Computed values

| Compound | Case | Functional | Remark | W_cl inside Al3Sc (interfacial Al3Sc layer stays attached) [J/m2] |
|---|---|---|---|---|
| coincidence interface of Al3Sc(111) with N-terminated wurtzite AlN(000-1) | 4:13 heterointerface supercell, azimuthal angle 13.9°, misfit strain of 3.2% and 3.2% accommodated in AlN | r²SCAN | not checked against measurements; an idealized interface; a lower structure may exist | 1.97 |